Calculated properties

Ca3Ga3NbSi2O14 (space group P321, No. 150) / DFT-HSE06 / theoretical band gap: 5.4 eV
Ca7GeMo8O32 (space group P1) / r2SCANh / energy of formation: -2.6 eV/atom
NaScTe2 (space group R-3m) / r2SCAN+rVV10 / density: 4.72 g/cm³ / energy above competing phases: -95 meV/atom / cohesive energy: 4.00 eV/atom
calcium neodymium niobium oxide Ca2NdNbO6 (space group P2_1/c, No. 14) / DFT-r2SCAN / bulk modulus: 141 GPa
Ru2TaGe (space group I4/mmm), (102) surface / r2SCAN+rVV10 / work function: 4.3 eV
Ag2CdGeTe3Se (space group Cm, No. 8), (110) slab / DFT-r2SCAN / surface energy: 0.3 J/m2
hafnium tantalum germanide Hf3Ta2Ge3 (space group P6_3/mcm, No. 193), (11-22) slab / DFT-PBEsol / work function: 4.0 eV
Mn4FeGa (space group C2/m) / DFT-PBEsol / volume: 11 Å³/atom
SrMg7Al16Ge8N32 (space group I-42m) / r2SCANh / theoretical band gap: 4.2 eV
IrPt7 (space group Fm-3m) / DFT-r2SCAN / net moment: 0.0 μB/atom
Ta2V2C3 (space group C2/m), interstitial O / DFT-r2SCAN / binding energy of one added O atom: 2.75 eV / volume that one added O atom takes up: 4.0 Å³ / change of the cell's net moment with one O atom added: 0.00 μB
tantalum ruthenium boride TaRuB (space group Pmma, No. 51) / DFT-r2SCAN / bulk modulus: 308 GPa